| Formula | System | Method | Remark | Result |
|---|---|---|---|---|
| amorphous In-Ga oxide (In:Ga = 2:1) | O atom (bonded to 3 In and 1 Ga; 2.59 Å from the defect) (the lower in shift of 2 such) at an O vacancy holding two H (charge 0; as two H on metals; the missing O was bonded to 1 In and 2 Ga; nearest metals Ga at 1.9 Å, Ga at 2.0 Å, In at 2.5 Å, In at 3.1 Å and In at 3.3 Å) | r2SCAN meta-GGA | not checked against measurements; a learned potential made the glass; with the core hole its sign may differ | initial-state O 1s binding energy relative to the average for oxygen in the defect-free film 0.20 eV; ΔEB(O 1s, initial state) with respect to the same site in the defect-free cell 0.19 eV |
| amorphous In-Ga-Zn-O (In:Ga:Zn = 1:3:6) | O atom (bonded to 2 In and 2 Zn; 3.18 Å from the defect) at interstitial H (charge +1; as a hydroxyl; nearest metals Zn at 2.4 Å, Zn at 2.4 Å, Zn at 2.5 Å, In at 2.8 Å and Ga at 2.8 Å) | r2SCAN meta-GGA | not checked against measurements; a learned potential made the glass; includes a lasting rearrangement of the glass; without the cell's charged background, about 0.2 eV higher per unit of positive charge; with the core hole its sign may differ | initial-state O 1s binding energy relative to the average for oxygen in the defect-free film 0.09 eV; ΔEB(O 1s, initial state) with respect to the same site in the defect-free cell 0.17 eV |
| amorphous In-Ga-Zn-O (In:Ga:Zn = 4:1:1) | O atom (bonded to 3 In and 1 Ga; to 4 In and 1 Ga without the defect; 2.62 Å from the defect) at interstitial H (charge +1; as a hydroxyl; nearest metals Ga at 2.7 Å, In at 2.7 Å, In at 2.8 Å, In at 2.9 Å and In at 3.0 Å) | r2SCAN meta-GGA | not checked against measurements; a learned potential made the glass; includes a lasting rearrangement of the glass; without the cell's charged background, about 0.2 eV higher per unit of positive charge; with the core hole its sign may differ | initial-state O 1s binding energy relative to the average for oxygen in the defect-free film 0.12 eV; ΔEB(O 1s, initial state) with respect to the same site in the defect-free cell -0.34 eV |
| amorphous In-Ga-O with In:Ga = 1:5 | O atom (bonded to 3 Ga; 2.84 Å from the defect) at interstitial H (charge -1; as H on metal; nearest metals Ga at 1.6 Å, Ga at 2.9 Å, In at 3.4 Å, In at 3.4 Å and Ga at 3.5 Å) | r2SCAN meta-GGA | not checked against measurements; a learned potential made the glass; usually not the lowest form at this charge; without the cell's charged background, about 0.2 eV higher per unit of positive charge; with the core hole its sign may differ | initial-state O 1s binding energy relative to the average for oxygen in the defect-free film 0.50 eV; ΔEB(O 1s, initial state) with respect to the same site in the defect-free cell -0.26 eV |
| amorphous In-Ga-Zn oxide (In:Ga:Zn = 1:2:1) | O atom (bonded to 2 Ga and 2 Zn; 3.38 Å from the defect) at an O vacancy holding two H (charge +2; as one H on metal and a hydroxyl; the missing O was bonded to 2 Ga and 1 Zn; nearest metals Ga at 1.7 Å, Zn at 2.1 Å, Ga at 2.9 Å, Ga at 3.1 Å and Zn at 3.3 Å) | r2SCAN meta-GGA | not checked against measurements; a learned potential made the glass; includes a lasting rearrangement of the glass; without the cell's charged background, about 0.2 eV higher per unit of positive charge; with the core hole its sign may differ | initial-state O 1s binding energy relative to the average for oxygen in the defect-free film 0.07 eV; ΔEB(O 1s, initial state) with respect to the same site in the defect-free cell 0.27 eV |
| amorphous Ga-Zn-O with Ga:Zn = 5:1 | O atom (bonded to 2 Ga and 1 Zn; 2.31 Å from the defect) at interstitial H (charge -1; as a hydroxyl; nearest metals Ga at 2.3 Å, Ga at 2.3 Å, Zn at 3.0 Å, Ga at 3.0 Å and Ga at 3.1 Å) | r2SCAN meta-GGA | not checked against measurements; a learned potential made the glass; the structure isn't a minimum in HSE06; metals trap two of the electrons; without the cell's charged background, about 0.2 eV higher per unit of positive charge; with the core hole its sign may differ | initial-state O 1s binding energy relative to the average for oxygen in the defect-free film -0.77 eV; ΔEB(O 1s, initial state) with respect to the same site in the defect-free cell -0.54 eV |
| amorphous Ga-Zn-O with Ga:Zn = 1:2 | O atom (bonded to 1 Ga and 3 Zn; 3.58 Å from the defect) at an O vacancy (charge +2; the missing O was bonded to 1 Ga and 3 Zn; nearest metals Ga at 2.1 Å, Zn at 2.4 Å, Zn at 2.4 Å, Zn at 2.6 Å and Zn at 3.3 Å) | r2SCAN meta-GGA | not checked against measurements; a learned potential made the glass; includes a lasting rearrangement of the glass; without the cell's charged background, about 0.2 eV higher per unit of positive charge; with the core hole its sign may differ | initial-state O 1s binding energy relative to the average for oxygen in the defect-free film 0.25 eV; ΔEB(O 1s, initial state) with respect to the same site in the defect-free cell 0.06 eV |
| amorphous In-Zn-O with In:Zn = 1:1 | O atom (bonded to 1 In and 2 Zn; 2.74 Å from the defect) at interstitial H (charge +1; as a hydroxyl; nearest metals In at 2.4 Å, Zn at 2.4 Å, In at 2.7 Å, Zn at 2.7 Å and In at 2.7 Å) | r2SCAN meta-GGA | not checked against measurements; a learned potential made the glass; without the cell's charged background, about 0.2 eV higher per unit of positive charge; with the core hole its sign may differ | initial-state O 1s binding energy relative to the average for oxygen in the defect-free film -0.36 eV; ΔEB(O 1s, initial state) with respect to the same site in the defect-free cell 0.11 eV |
| amorphous In-Ga-Zn oxide (In:Ga:Zn = 1:4:1) | O atom (bonded to 2 Ga and 1 Zn; to 3 Ga and 1 Zn without the defect; 2.70 Å from the defect) at an O vacancy (charge +2; the missing O was bonded to 2 Ga and 1 Zn; nearest metals Zn at 2.0 Å, Ga at 2.4 Å, Ga at 3.0 Å, Zn at 3.5 Å and In at 3.6 Å) | r2SCAN meta-GGA | not checked against measurements; a learned potential made the glass; without the cell's charged background, about 0.2 eV higher per unit of positive charge; with the core hole its sign may differ | initial-state O 1s binding energy relative to the average for oxygen in the defect-free film -0.34 eV; ΔEB(O 1s, initial state) with respect to the same site in the defect-free cell -0.21 eV |
| amorphous Ga-Zn oxide (Ga:Zn = 1:1) | O atom (bonded to 1 Ga and 3 Zn; 3.28 Å from the defect) at interstitial H (charge -1; as a hydroxyl; nearest metals Zn at 2.5 Å, Ga at 2.5 Å, Zn at 2.5 Å, Ga at 2.6 Å and Ga at 3.0 Å) | r2SCAN meta-GGA | not checked against measurements; a learned potential made the glass; metals trap two of the electrons; includes a lasting rearrangement of the glass; without the cell's charged background, about 0.2 eV higher per unit of positive charge; with the core hole its sign may differ | initial-state O 1s binding energy relative to the average for oxygen in the defect-free film 0.47 eV; ΔEB(O 1s, initial state) with respect to the same site in the defect-free cell 0.08 eV |
| amorphous InGaZnO4 of low density (5.53 g/cm³) | O atom (bonded to 1 In, 1 Ga and 2 Zn; 3.21 Å from the defect) at an O vacancy with one H 4.3 Å away (charge +1; as H on metal; the missing O was bonded to 3 Ga and 1 Zn; the metals nearest to the vacant site are Ga at 2.1 Å, Zn at 2.2 Å, Ga at 2.4 Å, Ga at 2.5 Å and Ga at 3.1 Å) | r2SCAN meta-GGA | not checked against measurements; a learned potential made the glass; the structure isn't a minimum in HSE06; without the cell's charged background, about 0.2 eV higher per unit of positive charge; with the core hole its sign may differ | initial-state O 1s binding energy relative to the average for oxygen in the defect-free film 0.74 eV; ΔEB(O 1s, initial state) with respect to the same site in the defect-free cell 0.23 eV |
| amorphous In-Zn-O with In:Zn = 5:1 | O atom (bonded to 2 In and 1 Zn; 3.80 Å from the defect) at interstitial H (charge -1; as a hydroxyl; nearest metals Zn at 2.3 Å, Zn at 2.6 Å, In at 2.7 Å, In at 2.7 Å and In at 3.0 Å) | r2SCAN meta-GGA | not checked against measurements; a learned potential made the glass; it may ionize in a larger cell; metals trap two of the electrons, and in HSE06 such forms are almost never as stable as charge +1; includes a lasting rearrangement of the glass; without the cell's charged background, about 0.2 eV higher per unit of positive charge; with the core hole its sign may differ | initial-state O 1s binding energy relative to the average for oxygen in the defect-free film 0.20 eV; ΔEB(O 1s, initial state) with respect to the same site in the defect-free cell 0.02 eV |
| amorphous In-Ga-Zn-O (In:Ga:Zn = 3:1:1) | O atom (neighbours Ga at 1.85 Å (which has 4 O), Ga at 1.88 Å (5 O), Ga at 1.99 Å (5 O)), defect-free, quenched sample 7 | r2SCAN meta-GGA | not checked against measurements; a learned potential made the glass | initial-state O 1s binding energy relative to the average for oxygen in the defect-free film 0.02 eV |
| amorphous In-Ga oxide (In:Ga = 3:1) | O atom (bonded to 3 In; 2.93 Å from the defect) at an O vacancy holding one H (charge +1; as H on metal; the missing O was bonded to 3 In and 1 Ga; nearest metals In at 2.1 Å, In at 2.1 Å, Ga at 2.4 Å, In at 2.6 Å and In at 3.6 Å) | r2SCAN meta-GGA | not checked against measurements; a learned potential made the glass; without the cell's charged background, about 0.2 eV higher per unit of positive charge; with the core hole its sign may differ | initial-state O 1s binding energy relative to the average for oxygen in the defect-free film -0.24 eV; ΔEB(O 1s, initial state) with respect to the same site in the defect-free cell 0.00 eV |
| amorphous Ga-Zn oxide (Ga:Zn = 1:5) | O atom (bonded to 4 Zn; 2.45 Å from the defect) at interstitial H (charge -1; as a hydroxyl; nearest metals Zn at 2.3 Å, Zn at 2.3 Å, Ga at 2.4 Å, Zn at 2.4 Å and Zn at 2.6 Å) | r2SCAN meta-GGA | not checked against measurements; a learned potential made the glass; it may ionize in a larger cell; metals trap two of the electrons, and in HSE06 such forms are almost never as stable as charge +1; without the cell's charged background, about 0.2 eV higher per unit of positive charge; with the core hole its sign may differ | initial-state O 1s binding energy relative to the average for oxygen in the defect-free film -0.32 eV; ΔEB(O 1s, initial state) with respect to the same site in the defect-free cell -0.24 eV |
| amorphous In-Ga-Zn-O (In:Ga:Zn = 10:1:1) | O atom (bonded to 2 Ga and 1 Zn; 2.88 Å from the defect) at interstitial H (charge -1; as H on metal; nearest metals In at 1.9 Å, In at 2.1 Å, Ga at 2.3 Å, Ga at 2.6 Å and In at 2.8 Å) | r2SCAN meta-GGA | not checked against measurements; a learned potential made the glass; usually not the lowest form at this charge; without the cell's charged background, about 0.2 eV higher per unit of positive charge; with the core hole its sign may differ | initial-state O 1s binding energy relative to the average for oxygen in the defect-free film -0.02 eV; ΔEB(O 1s, initial state) with respect to the same site in the defect-free cell -0.32 eV |
| amorphous Ga-Zn-O with Ga:Zn = 2:1 | O atom (bonded to 2 Ga and 1 Zn; 2.99 Å from the defect) at an O vacancy with one H 3.6 Å away (charge -1; as H on metal; the missing O was bonded to 2 Ga and 1 Zn; the metals nearest to the vacant site are Ga at 1.5 Å, Ga at 1.6 Å, Zn at 2.1 Å, Ga at 3.2 Å and Ga at 3.2 Å) | r2SCAN meta-GGA | not checked against measurements; a learned potential made the glass; metals trap two of the electrons; includes a lasting rearrangement of the glass; without the cell's charged background, about 0.2 eV higher per unit of positive charge; with the core hole its sign may differ | initial-state O 1s binding energy relative to the average for oxygen in the defect-free film -0.50 eV; ΔEB(O 1s, initial state) with respect to the same site in the defect-free cell -0.29 eV |
| amorphous In-Zn-O with In:Zn = 1:2 | O atom (bonded to 2 In and 2 Zn; 3.19 Å from the defect) at interstitial H (charge -1; as H on metal; nearest metals In at 1.9 Å, In at 2.0 Å, Zn at 2.8 Å, In at 2.9 Å and Zn at 3.1 Å) | r2SCAN meta-GGA | not checked against measurements; a learned potential made the glass; usually not the lowest form at this charge; without the cell's charged background, about 0.2 eV higher per unit of positive charge; with the core hole its sign may differ | initial-state O 1s binding energy relative to the average for oxygen in the defect-free film -0.54 eV; ΔEB(O 1s, initial state) with respect to the same site in the defect-free cell -0.02 eV |
| amorphous In-Ga-Zn-O (In:Ga:Zn = 3:2:1) | O atom (bonded to 1 In and 2 Ga; 3.00 Å from the defect) at an O vacancy holding one H (charge +1; as H on metal; the missing O was bonded to 1 In, 1 Ga and 1 Zn; nearest metals Ga at 1.8 Å, In at 2.1 Å, Zn at 2.3 Å, Ga at 3.1 Å and In at 3.7 Å) | r2SCAN meta-GGA | not checked against measurements; a learned potential made the glass; without the cell's charged background, about 0.2 eV higher per unit of positive charge; with the core hole its sign may differ | initial-state O 1s binding energy relative to the average for oxygen in the defect-free film -0.08 eV; ΔEB(O 1s, initial state) with respect to the same site in the defect-free cell 0.27 eV |
| amorphous In-Zn-O with In:Zn = 1:5 | O atom (bonded to 2 In and 2 Zn; 3.79 Å from the defect) at an O vacancy (charge 0; the missing O was bonded to 1 In and 3 Zn; nearest metals Zn at 1.5 Å, Zn at 2.0 Å, Zn at 2.4 Å, In at 2.5 Å and Zn at 3.1 Å) | r2SCAN meta-GGA | not checked against measurements; a learned potential made the glass; with the core hole its sign may differ | initial-state O 1s binding energy relative to the average for oxygen in the defect-free film 0.25 eV; ΔEB(O 1s, initial state) with respect to the same site in the defect-free cell 0.10 eV |
| amorphous In-Ga-Zn-O (In:Ga:Zn = 2:1:3) | O atom (neighbours Ga at 1.80 Å (which has 4 O), In at 2.05 Å (5 O), Zn at 2.08 Å (5 O); 2.51 Å from the defect) at an O vacancy holding two H (charge 0; as two H on metals; the missing O was bonded to 1 Ga and 3 Zn; nearest metals Zn at 1.9 Å, Zn at 2.0 Å, Zn at 2.5 Å, Ga at 3.2 Å and Zn at 3.3 Å) | r2SCAN meta-GGA | not checked against measurements; a learned potential made the glass; with the core hole its sign may differ | initial-state O 1s binding energy relative to the average for oxygen in the defect-free film -0.63 eV; ΔEB(O 1s, initial state) with respect to the same site in the defect-free cell -0.58 eV |
| amorphous In-Ga-O with In:Ga = 1:1 | O atom (bonded to 2 In and 1 Ga; 2.46 Å from the defect) at an O vacancy with one H 3.3 Å away (charge -1; as H on metal; the missing O was bonded to 1 In and 2 Ga; the metals nearest to the vacant site are In at 1.5 Å, Ga at 1.7 Å, Ga at 2.7 Å, Ga at 3.5 Å and In at 3.7 Å) | r2SCAN meta-GGA | not checked against measurements; a learned potential made the glass; metals trap two of the electrons, and in HSE06 such forms are almost never as stable as charge +1; without the cell's charged background, about 0.2 eV higher per unit of positive charge; with the core hole its sign may differ | initial-state O 1s binding energy relative to the average for oxygen in the defect-free film -0.54 eV; ΔEB(O 1s, initial state) with respect to the same site in the defect-free cell -0.10 eV |
| amorphous In-Ga-Zn oxide (In:Ga:Zn = 2:3:1) | O atom (bonded to 1 In and 2 Ga; 2.81 Å from the defect) at an O vacancy holding two H (charge 0; as two H on metals; the missing O was bonded to 1 In and 2 Ga; nearest metals Ga at 1.8 Å, In at 2.2 Å, Ga at 2.4 Å, Ga at 3.4 Å and Ga at 3.8 Å) | r2SCAN meta-GGA | not checked against measurements; a learned potential made the glass; with the core hole its sign may differ | initial-state O 1s binding energy relative to the average for oxygen in the defect-free film -0.37 eV; ΔEB(O 1s, initial state) with respect to the same site in the defect-free cell -0.15 eV |
| amorphous In-Ga oxide (In:Ga = 1:2) | O atom (bonded to 1 In and 2 Ga; 3.52 Å from the defect) at interstitial H (charge -1; as H on metal; nearest metals Ga at 1.5 Å, Ga at 2.5 Å, Ga at 3.0 Å, Ga at 3.1 Å and Ga at 3.3 Å) | r2SCAN meta-GGA | not checked against measurements; a learned potential made the glass; usually not the lowest form at this charge; without the cell's charged background, about 0.2 eV higher per unit of positive charge; with the core hole its sign may differ | initial-state O 1s binding energy relative to the average for oxygen in the defect-free film -0.35 eV; ΔEB(O 1s, initial state) with respect to the same site in the defect-free cell -0.02 eV |
| amorphous form of In2O3 | O atom (bonded to 4 In; 4.00 Å from the defect) at interstitial H (charge -1; as a hydroxyl; nearest metals In at 2.6 Å, In at 2.7 Å, In at 2.7 Å, In at 2.9 Å and In at 3.5 Å) | r2SCAN meta-GGA | not checked against measurements; a learned potential made the glass; it may ionize in a larger cell; metals trap two of the electrons, and in HSE06 such forms are almost never as stable as charge +1; includes a lasting rearrangement of the glass; without the cell's charged background, about 0.2 eV higher per unit of positive charge; with the core hole its sign may differ | initial-state O 1s binding energy relative to the average for oxygen in the defect-free film -0.21 eV; ΔEB(O 1s, initial state) with respect to the same site in the defect-free cell -0.24 eV |
| amorphous In-Ga-Zn-O (In:Ga:Zn = 5:1:6) | O atom (bonded to 1 In, 1 Ga and 1 Zn; to 2 In, 1 Ga and 1 Zn without the defect; 3.69 Å from the defect) at interstitial H (charge -1; as a hydroxyl; nearest metals Zn at 2.6 Å, In at 2.7 Å, Ga at 2.8 Å, In at 2.9 Å and In at 2.9 Å) | r2SCAN meta-GGA | not checked against measurements; a learned potential made the glass; it may ionize in a larger cell; metals trap two of the electrons, and in HSE06 such forms are almost never as stable as charge +1; without the cell's charged background, about 0.2 eV higher per unit of positive charge; with the core hole its sign may differ | initial-state O 1s binding energy relative to the average for oxygen in the defect-free film 0.00 eV; ΔEB(O 1s, initial state) with respect to the same site in the defect-free cell -0.12 eV |
| amorphous In-Zn oxide (In:Zn = 2:1) | O atom (bonded to 3 In and 1 Zn; 3.19 Å from the defect) at interstitial H (charge -1; as a hydroxyl; nearest metals Zn at 2.1 Å, Zn at 2.4 Å, In at 2.7 Å, In at 2.8 Å and In at 2.9 Å) | r2SCAN meta-GGA | not checked against measurements; a learned potential made the glass; it may ionize in a larger cell; metals trap two of the electrons, and in HSE06 such forms are almost never as stable as charge +1; without the cell's charged background, about 0.2 eV higher per unit of positive charge; with the core hole its sign may differ | initial-state O 1s binding energy relative to the average for oxygen in the defect-free film -0.05 eV; ΔEB(O 1s, initial state) with respect to the same site in the defect-free cell 0.05 eV |
| amorphous In-Ga-Zn-O (In:Ga:Zn = 4:2:3) | O atom (bonded to 3 In and 1 Zn; 2.92 Å from the defect) at an O vacancy (charge +2; the missing O was bonded to 4 In; nearest metals In at 2.3 Å, In at 2.5 Å, In at 2.6 Å, Zn at 3.2 Å and In at 3.4 Å) | r2SCAN meta-GGA | not checked against measurements; a learned potential made the glass; without the cell's charged background, about 0.2 eV higher per unit of positive charge; with the core hole its sign may differ | initial-state O 1s binding energy relative to the average for oxygen in the defect-free film -0.02 eV; ΔEB(O 1s, initial state) with respect to the same site in the defect-free cell 0.18 eV |
| amorphous In-Ga-Zn oxide (In:Ga:Zn = 1:3:2) | O atom (bonded to 1 In and 2 Zn; 2.77 Å from the defect) at an O vacancy (charge +2; the missing O was bonded to 2 In, 1 Ga and 1 Zn; nearest metals Zn at 2.2 Å, In at 2.3 Å, In at 2.3 Å, Ga at 2.9 Å and Ga at 3.2 Å) | r2SCAN meta-GGA | not checked against measurements; a learned potential made the glass; without the cell's charged background, about 0.2 eV higher per unit of positive charge; with the core hole its sign may differ | initial-state O 1s binding energy relative to the average for oxygen in the defect-free film -0.16 eV; ΔEB(O 1s, initial state) with respect to the same site in the defect-free cell 0.08 eV |
| amorphous In-Zn oxide (In:Zn = 1:3) | O atom (bonded to 1 In and 3 Zn; 2.83 Å from the defect) at an O vacancy holding one H (charge +1; as H on metal; the missing O was bonded to 2 In and 2 Zn; nearest metals Zn at 1.9 Å, Zn at 2.2 Å, In at 2.4 Å, In at 2.4 Å and Zn at 3.1 Å) | r2SCAN meta-GGA | not checked against measurements; a learned potential made the glass; without the cell's charged background, about 0.2 eV higher per unit of positive charge; with the core hole its sign may differ | initial-state O 1s binding energy relative to the average for oxygen in the defect-free film 0.75 eV; ΔEB(O 1s, initial state) with respect to the same site in the defect-free cell 0.24 eV |